Computed values

Compound; Symmetry; Case; observed; Method; Remark; Result
Pt4SSe2Te5; P3m1; neutral Se vacancy (site 2 of 2), 36-atom cell, from the pure elements; -; optB88-vdW; doubtful: it includes the strain energy of another functional's geometry; formation energy 1.83 eV
CaTi2IrO8; Cmmm; neutral Ir-on-Ti antisite, 24-atom cell, from the pure elements; -; rev-vdW-DF2; doubtful: it includes the strain energy of another functional's geometry; formation energy 6.69 eV
Si3Ge2Sn; I-4m2; neutral Si vacancy (next to 2 Ge and 2 Si), 30-atom cell, from the pure elements; -; GGA-PBEsol; doubtful: a label or description may not fit the structure that was computed; formation energy 0.83 eV
monoclinic Ag7Au3; C2/m; -; -; HSE12s; -; calculated energy gap 0.00 eV
monoclinic MoOCl3 (molybdenum oxytrichloride); C2; -; -; r2SCAN+rVV10; -; largest atomic spin magnetic moment 0.466 Bohr magnetons
hexagonal Al2Pd3Ca; P6/mmm; -; -; GGA-PBEsol; -; bulk elastic modulus 118 GPa
trigonal ScYSb2; P-3m1; -; -; r²SCAN; -; "electronic density of states near the Fermi level (within about 0.2 eV) 0.171 states/eV per atom; Fermi-surface average of v_F 4.907 10⁵ m/s"
monoclinic Nb2Zr3CN4; Cm; neutral C-on-N antisite (site 1 of 4), 30-atom cell; -; GGA-PBEsol; -; electronic density of states near the Fermi level (within about 0.4 eV) 0.345 states/eV per atom
rock-salt TiC; Fm-3m; Cr substituting for Ti, 6.25% Cr; -; HSE; -; electronic density of states near the Fermi level (within about 0.4 eV) 0.218 states/eV per atom
monoclinic Cu2SrBa3As2O2; Pm; -; -; GGA-PBEsol; -; "directionally averaged hole effective mass (harmonic mean) 0.334 m_0; isotropic shear modulus μ (Hill approximation) 29.91 GPa; VRH-averaged elastic modulus E 75.90 GPa; maximum zone-centre phonon frequency ω_max of the modelled cell 413.7 cm^-1; E_mix (ref. Ba2CuAsO and Sr2CuAsO, both P21/m) 13.08 meV per atom; Poisson's ratio (Voigt–Reuss–Hill average) 0.269"
trigonal BiHgCsF6(11-20) surface; P312; 12.5 Å film; -; r2SCAN+D4; -; surface energy 0.17 J/m2
tetragonal Ga7AuLa2; P-4m2; neutral La interstitial, 30-atom cell, from the pure elements; -; r2SCAN+D4; doubtful: it includes the strain energy of another functional's geometry; formation energy 3.42 eV
face-centered cubic thulium; -; -; Tm (phase not stated): band gap 0 eV (metallic, no gap); PBEsol+SOC; -; calculated energy gap 0.00 eV
monoclinic Sr2ZnPBi(010) surface; P2_1/m; 4.5 Å film; -; PBEsol+D3(BJ); doubtful: it includes the strain energy of another functional's geometry; surface energy 0.89 J/m2
monoclinic MnTe2S6; C2/m; 2D sheet, 1 layer; -; PBEsol+DMFT; -; "maximum long-time d-shell magnetic moment in the paramagnetic phase 3.189 Bohr magnetons; largest instantaneous d-electron local moment 3.417 Bohr magnetons"
thortveitite (scandium disilicate); C2/m; Y substitutional on Sc, 1 in 6; -; HSE; -; "a 6.566 Å; b-axis length 8.578 Å; lattice parameter c 4.688 Å; average distance from the impurity site to the 6 nearest atoms 2.279 Å; volume change per atom 1.615 %"